{"formula": "WSnSSe2Te", "sg": "P3m1", "xc": "r2SCAN+rVV10", "ΔEf [eV atom⁻¹]": -0.22}
{"formula": "CdMn3Se2Te2", "sg": "No. 160", "case": "at p = 2 GPa", "xc": "BEEF-vdW", "remark": "not the ground state", "net spin moment [Bohr magnetons per atom]": 1.86}